Calculated properties

LDA on r²SCAN+rVV10 geometries predicts that a free-standing TiO₂(101) thin film (rutile, P42/mnm, 6 cation layers) (2×1 cell, with 1 × (3 O replaced by 2 N) on each face per 50 Å² cell) (remark: not checked against measurements; these methods wrongly put other TiO2 phases below rutile) has an energy of formation from bulk rutile (P42/mnm), free NH₃ and free H₂O at 0 K of 611.3 meV per cation.